Within HSE06 hybrid DFT, K2RbFrBr3Cl (Pm, #6) is found to have a ΔE_mix vs. P2/m FrRbK2Cl4 and P2/m FrRbK2Br4 of 1.662 meV/atom.